DFT results

We ran r²SCAN on orthorhombic MoPd$_5$ intermetallic (Cmmm, orthorhombic) and found that its shear modulus μ is 82.7 GPa, its E-modulus is 218 GPa, its Poisson coefficient is 0.32, its calculated density is 11.6 g/cc, its K is 199 GPa and its universal elastic anisotropy (A$_U$) is 0.44.
When wurtzite MgO is calculated with r²SCAN, the shear modulus μ is 47.8 GPa, the E-modulus is 127 GPa, the Poisson coefficient is 0.33, the calculated density is 2.84 g/cc, the K is 115 GPa and the universal elastic anisotropy (A$_U$) is 0.87. In the lab, MgO (Fm-3m) shows a shear modulus of 128 GPa (recommended reference value G0, fully dense) and a Young's modulus of 305 GPa (polycrystal, fully dense). In the lab, MgO (cubic, Fm-3m) shows a Poisson's ratio of 0.18. In the lab, MgO (magnesia, Fm-3m) shows a density of 3.58 g/cm³. In the lab, MgO (periclase, Fm-3m) shows a bulk modulus of 162.8 GPa (298 K, adiabatic, Voigt-Reuss-Hill average).
When triclinic BaAl$_2$GeS$_6$ (P1, triclinic) is calculated with r²SCAN, the shear modulus μ is 18.8 GPa, the E-modulus is 47.9 GPa, the Poisson coefficient is 0.28, the calculated density is 3.22 g/cc, the K is 35.4 GPa and the universal elastic anisotropy (A$_U$) is 1.4.
We ran r²SCAN on Ca2Mg3Si4 (C2/m) and found that its shear modulus μ is 34.5 GPa, its E-modulus is 86.4 GPa, its Poisson coefficient is 0.25, its calculated density is 2.29 g/cc, its K is 57.8 GPa and its universal elastic anisotropy (A$_U$) is 0.24.